DFT results

## Co2Ge3 in #15
r²SCAN results
K0: 131 GPa

## InAu6Mg3 in #11, V_{Mg}⁰
GGA-PBEsol results
total magnetic moment difference (cell with one vacancy minus perfect cell): 0.00 μB

## Fe4Pt5 in I4/mmm, (301) surface
r²SCAN results
E_vac − EF: 5.11 eV

## Ru3CeB2 in #191
r²SCAN results
shear modulus G: 111 GPa
elastic modulus (E): 289 GPa

## (1-10)-oriented Be8Cd8Ge16BiP31 surface in #1
r²SCAN results
surface energy γ: 0.78 J m⁻²

## Ga4Se3S in #186
HSE06+D3 results
ΔHf: -0.69 eV per atom

## Ta2PtBe2 in P4/mbm, (201) surface
r²SCAN results
surface energy γ: 3.03 J m⁻²

## ThP2N4 in #5
r²SCAN results
K0: 117 GPa

## InSc3N2 in #194, face: (0 0 1)
a learned potential, on slabs that it relaxed and DFT didn't results
Wulff-averaged surface energy from slabs optimized by a machine learning interatomic potential without DFT relaxation: 1.75 J m⁻²
Wulff area fraction of the main facet family from slabs relaxed with a machine-learning potential but not with DFT: 42 %
flatness of the equilibrium crystal shape from slabs relaxed with a machine-learning potential rather than DFT: 1
equilibrium morphology elongation (slabs optimised with an ML potential, not with DFT): 1.26
sphericity of the equilibrium crystal shape from slabs relaxed with a machine-learning potential rather than DFT: 0.92
{001} contribution to the surface area of the equilibrium crystal shape (ECS), from slabs optimized with an ML potential rather than DFT: 16 %

## Ni3Zn4Mg24SrO32 in #139
r2SCAN+U results
remark: the magnetic order is undecided
total magnetic moment per atom: 0.03 Bohr magnetons per atom

## AlTe in P63/mmc, face: (2 1 3)
r2SCAN+rVV10, with faces that a learned potential relaxed and DFT didn't results
formation energy of a 5 nm nanoparticle from MLIP-relaxed slabs (no DFT relaxation): -0.341 eV per atom

## Mn2ZnTe4 in #227
r²SCAN results
shear modulus G: 16 GPa
elastic modulus (E): 43 GPa